crystal; space group; theory; area-weighted surface energy of the Wulff shape (MLIP-relaxed slabs, no DFT relaxation) [J/m2]; area fraction of the dominant facet family in the Wulff shape (MLIP-relaxed slabs, no DFT relaxation) [%]; equilibrium morphology flatness from MLFF-optimised slabs without DFT re-optimisation; elongation of the equilibrium crystal shape from slabs relaxed with a machine-learned potential rather than DFT; sphericity Ψ of the Wulff construction from slabs optimized with a machine-learned interatomic potential and not with DFT
Sr4IrO6; R-3c; a learned potential, on slabs that it relaxed and DFT didn't; 1.16; 50; 1; 1.46; 0.93